DFT results

According to r²SCAN+rVV10, H2 adsorbed on a full inhibitor layer of ethanol (bound by EtOH + OH* → C2H5O* + H2O; 5.6 per nm²) on Cu₂O(100) with a bridging OH density of 5.6 nm⁻², as a model of the native oxide on Cu (1.43 nm² supercell) (remark: this method missed its lab check on layers' densities and losses) has an E_ads of the molecule (negative = bound) of -0.03 eV. At the scalar-relativistic r²SCAN level, an isolated pair of neutral He and Te atoms (lowest electronic state found, classical scattering by the repulsive part of the potential, Te striking He at rest, by laboratory energy) (remark: not checked against measurements) shows a Sn(E = 3288 eV) of 353 eV Å², a Sn(E = 9864 eV) of 534 eV Å², a Sn(E = 32879 eV) of 715 eV Å² and a Sn(E = 98638 eV) of 800 eV Å². At the rev-vdW-DF2 on r²SCAN+rVV10 geometries level, one Ne atom in amorphous SiO2 with one OH group to six Si (modelled as Si36O75H6) (at one cell's bottleneck, in a ring of 7 Si and 7 O atoms, centred 2.01 Å from the nearest atom of the undisturbed glass, closest contact Ne to H 2.16 Å) (remark: not checked against measurements; the glass is a bond-switching model) shows a permeation activation energy EP (maximum along the most favorable pathway through the glass, measured from the free gas) of 0.62 eV and an energy barrier for diffusion along the easiest path through the glass (highest point minus lowest-energy site) of 0.72 eV. At the RPBE//r²SCAN+rVV10 level, the reaction BCl3 → BCl2* + Cl* (dissociative adsorption) on bare amorphous InGaZnO4 (1.16 nm² cell) (remark: not checked against measurements; one patch of a glass that a learned potential made) shows an energy of reaction from isolated reactants to product of -1.68 eV and a reaction energy (from the separated reactants to the product, at the best site found) of -2.13 eV.